Sr2ZnBiSb [Cmc21, No. 36] by r2SCAN+rVV10 and r2SCAN (remark: signs depend on the cell's orientation) -> piezoelectric modulus d15 -1.3 pC/N, piezoelectric modulus d24 -17.6 pC/N, piezoelectric modulus d31 -6.5 pC/N, piezoelectric modulus d32 -20.4 pC/N, piezoelectric modulus d33 36.2 pC/N
BaAg2SnS4 [I222, No. 23] by r2SCAN meta-GGA (remark: signs depend on the cell's orientation) -> piezoelectric modulus d14 1.7 pC/N, piezoelectric modulus d25 -6.6 pC/N, piezoelectric modulus d36 -1.7 pC/N
Ba6Nb2O11 [P1] by r2SCAN meta-GGA (remark: signs depend on the cell's orientation) -> piezoelectric modulus d21 -0.8 pC/N, piezoelectric modulus d22 2.0 pC/N, piezoelectric modulus d23 -0.6 pC/N, piezoelectric modulus d24 -1.6 pC/N, piezoelectric modulus d25 0.3 pC/N, piezoelectric modulus d26 0.8 pC/N
Ca2MoO5 [C2] by r2SCAN meta-GGA (remark: signs depend on the cell's orientation) -> piezoelectric modulus d14 -3.5 pC/N, piezoelectric modulus d16 -1.2 pC/N, piezoelectric modulus d21 -3.1 pC/N, piezoelectric modulus d22 11.1 pC/N, piezoelectric modulus d23 -4.3 pC/N, piezoelectric modulus d25 -2.3 pC/N
CrNbO4 (chromium niobate) [I41md, No. 109] by r2SCAN+U and HSE06 (remark: signs depend on the cell's orientation) -> piezoelectric modulus d15 -12.8 pC/N, piezoelectric modulus d31 1.1 pC/N, piezoelectric modulus d33 -2.4 pC/N
VP2S6 [P1, No. 1] by r2SCAN+rVV10 and HSE06 (remark: signs depend on the cell's orientation) -> piezoelectric modulus d21 -1.2 pC/N, piezoelectric modulus d22 -1.1 pC/N, piezoelectric modulus d23 0.4 pC/N, piezoelectric modulus d24 8.6 pC/N, piezoelectric modulus d25 -8.8 pC/N, piezoelectric modulus d26 1.4 pC/N
MgGaAlO4 [P4122, No. 91] by r2SCAN meta-GGA (remark: signs depend on the cell's orientation) -> piezoelectric modulus d14 0.0 pC/N
beta-molybdenum disilicide by r2SCAN meta-GGA (remark: signs depend on the cell's orientation) -> piezoelectric modulus d14 -3.8 pC/N
VP2O7 [Fdd2, No. 43] by r2SCAN+U and HSE06 (remark: signs depend on the cell's orientation) -> piezoelectric modulus d15 0.2 pC/N, piezoelectric modulus d24 -5.7 pC/N, piezoelectric modulus d31 1.7 pC/N, piezoelectric modulus d32 -1.1 pC/N, piezoelectric modulus d33 -8.3 pC/N
Mg2MoO4(SeO3) [P21] by r2SCAN meta-GGA (remark: signs depend on the cell's orientation) -> piezoelectric modulus d14 -3.0 pC/N, piezoelectric modulus d16 2.0 pC/N, piezoelectric modulus d21 -2.3 pC/N, piezoelectric modulus d22 10.3 pC/N, piezoelectric modulus d23 -1.2 pC/N, piezoelectric modulus d25 -8.4 pC/N
AgZnInTe3 [Cm] by r2SCAN+rVV10 and r2SCAN (remark: signs depend on the cell's orientation) -> piezoelectric modulus d11 1.5 pC/N, piezoelectric modulus d12 0.2 pC/N, piezoelectric modulus d13 -1.2 pC/N, piezoelectric modulus d15 -0.7 pC/N, piezoelectric modulus d24 -0.1 pC/N, piezoelectric modulus d26 0.9 pC/N
MgHgSe2 [R3m, No. 160] by r2SCAN+rVV10 and r2SCAN (remark: signs depend on the cell's orientation) -> piezoelectric modulus d15 0.5 pC/N, piezoelectric modulus d22 8.6 pC/N, piezoelectric modulus d31 4.0 pC/N, piezoelectric modulus d33 -8.7 pC/N
Gd3FeO6 [Cmc21] by r2SCAN+U and HSE06 (remark: signs depend on the cell's orientation) -> piezoelectric modulus d15 5.2 pC/N, piezoelectric modulus d24 2.8 pC/N, piezoelectric modulus d31 -0.3 pC/N, piezoelectric modulus d32 -1.2 pC/N, piezoelectric modulus d33 1.3 pC/N
Zn3InAlSe6 [R3] by r2SCAN+rVV10 and r2SCAN (remark: signs depend on the cell's orientation) -> piezoelectric modulus d11 1.8 pC/N, piezoelectric modulus d14 1.2 pC/N, piezoelectric modulus d15 -4.9 pC/N, piezoelectric modulus d22 -0.5 pC/N, piezoelectric modulus d31 -1.2 pC/N, piezoelectric modulus d33 1.5 pC/N
La(HCO2)3 (lanthanum formate) [R3m, No. 160] by r2SCAN meta-GGA (remark: signs depend on the cell's orientation) -> piezoelectric modulus d15 -9.3 pC/N, piezoelectric modulus d22 5.1 pC/N, piezoelectric modulus d31 0.6 pC/N, piezoelectric modulus d33 -3.6 pC/N
Ba4CaCu2O6(CO3) [Amm2, No. 38] by r2SCAN meta-GGA (remark: Its Cu is formally divalent, but has no moment here. Opposed spins weren't tried, and may lie lower and have a far wider gap, so this state and its values may be false; signs depend on the cell's orientation) -> piezoelectric modulus d15 0.2 pC/N, piezoelectric modulus d24 -0.2 pC/N, piezoelectric modulus d31 0.5 pC/N, piezoelectric modulus d32 0.6 pC/N, piezoelectric modulus d33 0.8 pC/N
IrPTe [P213, No. 198] by r2SCAN meta-GGA (remark: signs depend on the cell's orientation) -> piezoelectric modulus d14 1.8 pC/N
AgInTeSe [I212121, No. 24] by r2SCAN+rVV10 and r2SCAN (remark: signs depend on the cell's orientation) -> piezoelectric modulus d14 10.6 pC/N, piezoelectric modulus d25 11.8 pC/N, piezoelectric modulus d36 5.5 pC/N
BaZn2Ti2O7 [Imm2, No. 44] by r2SCAN meta-GGA (remark: signs depend on the cell's orientation) -> piezoelectric modulus d15 17.3 pC/N, piezoelectric modulus d24 12.8 pC/N, piezoelectric modulus d31 1.4 pC/N, piezoelectric modulus d32 -23.3 pC/N, piezoelectric modulus d33 40.7 pC/N
Zn2MnSbO6 [P1] by r2SCAN+U and HSE06 (remark: signs depend on the cell's orientation) -> piezoelectric modulus d11 0.6 pC/N, piezoelectric modulus d12 0.1 pC/N, piezoelectric modulus d13 0.0 pC/N, piezoelectric modulus d14 0.3 pC/N, piezoelectric modulus d15 5.9 pC/N, piezoelectric modulus d16 1.5 pC/N
AgScSe2 [P212121, No. 19] by r2SCAN meta-GGA (remark: signs depend on the cell's orientation) -> piezoelectric modulus d14 -3.7 pC/N, piezoelectric modulus d25 -2.9 pC/N, piezoelectric modulus d36 -8.0 pC/N
spinel CuIn5S8 by r2SCAN meta-GGA (remark: signs depend on the cell's orientation) -> piezoelectric modulus d14 0.9 pC/N
Sr2BiVO6 [Cmc21, No. 36] by r2SCAN meta-GGA (remark: signs depend on the cell's orientation) -> piezoelectric modulus d15 -1.9 pC/N, piezoelectric modulus d24 -6.1 pC/N, piezoelectric modulus d31 0.1 pC/N, piezoelectric modulus d32 4.5 pC/N, piezoelectric modulus d33 0.1 pC/N
Na3Y(CO3)3 [Ama2, No. 40] by r2SCAN meta-GGA (remark: signs depend on the cell's orientation) -> piezoelectric modulus d15 -3.5 pC/N, piezoelectric modulus d24 -8.1 pC/N, piezoelectric modulus d31 -1.5 pC/N, piezoelectric modulus d32 -2.7 pC/N, piezoelectric modulus d33 3.3 pC/N
SrLaMnNbO6 [Pc, No. 7] by r2SCAN+U and HSE06 (remark: signs depend on the cell's orientation) -> piezoelectric modulus d31 1.4 pC/N, piezoelectric modulus d32 0.0 pC/N, piezoelectric modulus d33 -3.0 pC/N, piezoelectric modulus d35 -0.3 pC/N
RbAu(IO3)4 [C2, No. 5] by r2SCAN meta-GGA (remark: signs depend on the cell's orientation) -> piezoelectric modulus d34 -30.9 pC/N, piezoelectric modulus d36 -16.7 pC/N
Bi6CoO8(SO4)2 [C2, No. 5] by r2SCAN+U and HSE06 (remark: signs depend on the cell's orientation) -> piezoelectric modulus d34 18.1 pC/N, piezoelectric modulus d36 8.9 pC/N
MgCdS2 [Pna21, No. 33] by r2SCAN meta-GGA (remark: signs depend on the cell's orientation) -> piezoelectric modulus d15 -12.1 pC/N, piezoelectric modulus d24 -11.9 pC/N, piezoelectric modulus d31 -5.1 pC/N, piezoelectric modulus d32 -4.9 pC/N, piezoelectric modulus d33 10.0 pC/N
Mg4MnSe5 [Cm] by r2SCAN+rVV10 and HSE06 (remark: signs depend on the cell's orientation) -> piezoelectric modulus d11 4.8 pC/N, piezoelectric modulus d12 -1.8 pC/N, piezoelectric modulus d13 -3.0 pC/N, piezoelectric modulus d15 3.6 pC/N, piezoelectric modulus d24 -8.4 pC/N, piezoelectric modulus d26 -3.9 pC/N
Sr14Sn3As12 [R3, No. 146] by r2SCAN+rVV10 and r2SCAN (remark: signs depend on the cell's orientation) -> piezoelectric modulus d11 0.8 pC/N, piezoelectric modulus d14 -0.6 pC/N, piezoelectric modulus d15 -3.4 pC/N, piezoelectric modulus d22 2.4 pC/N, piezoelectric modulus d31 2.4 pC/N, piezoelectric modulus d33 -10.2 pC/N
Bi4V2O11 [Cm, No. 8] by r2SCAN meta-GGA (remark: signs depend on the cell's orientation) -> piezoelectric modulus d11 -19.9 pC/N, piezoelectric modulus d12 -5.5 pC/N, piezoelectric modulus d13 -8.8 pC/N, piezoelectric modulus d15 22.6 pC/N, piezoelectric modulus d24 28.8 pC/N, piezoelectric modulus d26 -14.3 pC/N
YCuSc4S8 [R3m, No. 160] by r2SCAN meta-GGA (remark: signs depend on the cell's orientation) -> piezoelectric modulus d15 -4.0 pC/N, piezoelectric modulus d22 0.4 pC/N, piezoelectric modulus d31 0.0 pC/N, piezoelectric modulus d33 0.0 pC/N